{"formula": "Mg6AuGa", "sg": "I4/mmm, no. 139", "case": "(100) facet, 4.9 Å thick", "xc": "r2SCAN+D3(BJ)", "E_vac − EF [eV]": 3.88}
{"formula": "Cs2RuO2Cl4", "sg": "I4/mmm, no. 139", "case": "(100) facet, 14.5 Å thick", "xc": "r2SCAN+rVV10", "CBM depth below vacuum [eV]": 5.26}